First-principles data

crystal, system, functional, remark, result
V_O near the a-HfO₂/a-InGaZnO₄ interface, "a-InGaZnO₄ side, 6.4 Å from interface 1, local coordination 1 Ga + 2 In + 1 Zn", TASK, one site in one model; the glass itself may hold the carrier; the defect moves or rebonds away from this site; not converged with the cell's size; a lower structure may be missing; the same calculation in HSE06 missed its lab check, "E_t − E_v (+2/0), a-InGaZnO₄ 2.41 eV"
Ga vacancy with added 2 H near the interface of amorphous SiO₂ on amorphous InGaZnO₄, "2.6 Å deep in a-InGaZnO₄, measured from interface 1", r2SCAN, one site in one model; one charge is only metastable; the glass itself may hold the carrier; includes a wider rearrangement of the stack; an unsure charge correction; the same calculation in HSE06 missed its lab check, "E_t − E_v (+4/+1), a-InGaZnO₄ -0.16 eV"
oxygen vacancy with 2 incorporated chlorine atoms near the interface of amorphous Al₂O₃ on amorphous InGaZnO₄, "0.6 Å deep in a-Al₂O₃, measured from interface 1", HSE06, one site in one model; a metastable level; the glass itself may hold the carrier; this method missed its lab check, "E_t − E_v (+1/0), a-InGaZnO₄ 0.57 eV"